DFT results

bare anatase TiO2(101), recoil ejection of O from the surface, 1.16 nm² cell at 0 K, topmost O with 2 O-Ti bonds to the surface, kick at 25° from the outward normal and a random open azimuth / r²SCAN molecular dynamics (remark: not checked against measurements) / estimated outward kinetic energy of the ejected O atom after a recoil of 9.531 eV: 0.22 eV / estimated outward kinetic energy of the ejected O atom after a recoil of 10.12 eV: 0.67 eV / estimated outward kinetic energy of the ejected O atom after a recoil of 13.48 eV: 3.43 eV
bare bixbyite Y2O3(111), recoil ejection of O from the surface, outermost O atom with 3 O-Y bonds to the surface, recoil along the outward surface normal, 1.94 nm² cell, 0 K / r²SCAN molecular dynamics (remark: not checked against measurements) / estimated outward kinetic energy of the ejected O atom after a recoil of 10.19 eV: 0.33 eV / estimated outward kinetic energy of the ejected O atom after a recoil of 13.69 eV: 3.91 eV